* Sc₃P₂ (101) (space group Pnma), outermost layer P (out of Sc₂P), subsurface 2 Sc (out of Sc₂P) and ScP: r2SCAN E_vac − EF 3.50 eV
* C₁₄H₈Cu₂N₆O (space group C2/c), Cl_O, assuming phase equilibrium with the bulk decomposition products: r2SCAN+rVV10 with HSE06 band edges (remark: further charges may be stable) formation energy with the Fermi level at midgap 4.03 eV
* m-HfO₂, Nᵢ–Nᵢ: r2SCAN (remark: N_i–N_i(+6) may not be converged) metastable transition level (+6/+5) above Ev -0.23 eV
* MgZnSe2 (space group R3m), (11-20) surface, ending in MgZnSe2 over MgZnSe2, from the bulk band edges: HSE06 ionization potential (IP) 6.51 eV
* α-SrSiO₃ (space group C2/c), Cl_O, crystallographic site 8f, atomic coordinates (0.22, 0.41, 0.38): r2SCAN with HSE06 band edges transition level (+1/-1) above Ev 4.50 eV, transition level (+1/-1) below Ec 1.92 eV
* La₃Ni (010) (space group Pnma), outermost layer La, subsurface LaNi: r2SCAN E_vac − EF 2.71 eV
* beta-K₂CO₃ (space group C2/c), v_O, Wyckoff position 8f (0.17, 0.4, 0.69), at the chemical potential limit most favorable to the defect: r2SCAN with HSE06 band edges (remark: further charges may be stable) defect formation energy of the +2 charge state for EF at the valence band edge -2.21 eV, defect formation energy of the +1 charge state for EF at the valence band edge -1.22 eV, defect formation energy of the 0 charge state for EF at the valence band edge 1.06 eV
* Ba4SeS3 (space group Cmmm), S on Se's site: r2SCAN+rVV10 with HSE06 band edges (remark: Its formation energy is below zero at every Fermi level, so either the crystal takes up this defect in bulk, or a competing phase that would limit it isn't listed) number of unpaired electrons (q = +1) 1, number of unpaired electrons (q = 0) 0.00
* gamma-TaON, O_N, 4i position, fractional coordinates 0.05, 0, 0.86: HSE06 (remark: further charges may be stable) donor level (+1/0) above Ev 3.36 eV, donor level (+1/0) below Ec 0.01 eV
* pyrope (Mg₃Al₂Si₃O₁₂), Be_Al, in the growth environment that most promotes this defect: r2SCAN with HSE06 band edges (remark: further charges may be stable) defect formation energy of the 0 charge state for EF at the valence band edge 3.38 eV, defect formation energy of the -1 charge state for EF at the valence band edge 5.07 eV
* Ba2Cu2O5 (space group Pna21), (110) surface, ending in O (out of BaO) over Cu, Ba, half a plane of O, Ba (out of BaO) and BaO: r2SCAN out-of-plane displacement of outer oxygen atoms (positive away from the slab centre) -0.09 Å
* BaAl₂Te₄ (space group P4/nbm), excess electron self-trapped as a small polaron: r2SCAN+rVV10 (remark: no self-trapped carrier was found) energy gain of the trapped state over the delocalized state 0.00 eV